DFT results

According to r2SCAN+rVV10, Ge,Ti co-doped antipolar orthorhombic Pbca Hf₀.₅Zr₀.₅O₂ with 6.25% Ge and 6.25% Ti on the cation sites (stress-free, one quasi-random Hf14Zr14Ge2Ti2O64 cell) has an effective coordination number of Ti of 6.0, a mean bond length of Ti of 2.018 Å, an effective coordination number of O of 3.3 and a mean bond length of O of 2.110 Å.